Computed values

We ran r²SCAN+D3(BJ) on HgPO2I [P2_1/m] and found that its electron band mass is 0.86 m_0. We ran r²SCAN+D3(BJ)-ATM on BaSrLaNbO6 [Cm] (remark: doubtful) and found that its electron band mass is 1.09 m_0.